Simulation summary

ZrN (zirconium nitride) (space group Fm-3m), random substitution of zirconium by molybdenum, 12.0 per 100 lattice sites, or 24% of the Zr sites by r2SCAN on PBEsol geometries → rough proportion of the projected density of states (PDOS) at the Fermi energy due to zirconium 44 %, rough proportion of the projected density of states (PDOS) at the Fermi energy due to nitrogen 15 %, rough proportion of the projected density of states (PDOS) at the Fermi energy due to molybdenum 41 %
Ir (space group Fm-3m), randomly placed In atoms on Ir sites, 2.9 per 100 lattice sites by r2SCAN on PBEsol geometries → rough proportion of the projected density of states (PDOS) at the Fermi energy due to iridium 99 %, rough proportion of the projected density of states (PDOS) at the Fermi energy due to indium 1 %
ZrSi$_2$ (zirconium disilicide) (space group Cmcm), random substitution of silicon by zirconium, 11.8 per 100 lattice sites, or 18% of the Si sites by r2SCAN on PBEsol geometries (remark: the lattice partly rebuilt itself on relaxing; a cell changed shape, which a film might not allow) → rough proportion of the projected density of states (PDOS) at the Fermi energy due to zirconium 84 %, rough proportion of the projected density of states (PDOS) at the Fermi energy due to silicon 16 %
Al$_3$Ru$_2$ (space group I4/mmm), random substitution of ruthenium by fluorine, 6.0 per 100 lattice sites, or 15% of the Ru sites by r2SCAN on PBEsol geometries (remark: many defects may have changed form on relaxing; not fully relaxed) → rough proportion of the projected density of states (PDOS) at the Fermi energy due to aluminum 11 %, rough proportion of the projected density of states (PDOS) at the Fermi energy due to ruthenium 88 %, rough proportion of the projected density of states (PDOS) at the Fermi energy due to fluorine 1 %